Hg₂CdSe₃ in Cc, no. 9 by r2SCAN+rVV10 => mean phonon frequency (Hg) 57 cm-1, mean phonon frequency (Cd) 97 cm-1, mean phonon frequency (Se) 146 cm-1